{"compound": "Ag1 Ti1", "space_group": "P-3m1", "system": "superlattice with 2/2 periodicity", "method": "DFT (PBEsol)", "ρ [g cm⁻³]": 7.743, "mean nearest-neighbour distance [Å]": 2.804, "unit-cell parameter a [Å]": 2.889, "c [Å]": 9.240, "mean bond length at the Ti site for 12-fold coordination [Å]": 2.846, "mean bond length at the Ag site for 12-fold coordination [Å]": 2.893}
{"compound": "SrMgO2", "space_group": "P4/nmm", "method": "DFT (r2SCAN)", "ρ [g cm⁻³]": 4.372, "mean nearest-neighbour distance [Å]": 2.105, "unit-cell parameter a [Å]": 3.817, "c [Å]": 7.504, "mean Sr-site bond distance (CN = 14) [Å]": 2.991}
{"compound": "Be1 Hg4 S4 Te1", "space_group": "R3m", "method": "DFT (r2SCAN)", "ρ [g cm⁻³]": 7.000, "mean nearest-neighbour distance [Å]": 2.434, "unit-cell parameter a [Å]": 4.112, "c [Å]": 51.87, "mean Hg-site bond distance (CN = 4) [Å]": 2.611}
{"compound": "Co1 Pd1 V6", "space_group": "Pm-3", "method": "DFT (r2SCAN)", "ρ [g cm⁻³]": 7.526, "mean nearest-neighbour distance [Å]": 2.374, "unit-cell parameter a [Å]": 4.702, "mean Co-site bond distance (CN = 12) [Å]": 2.615}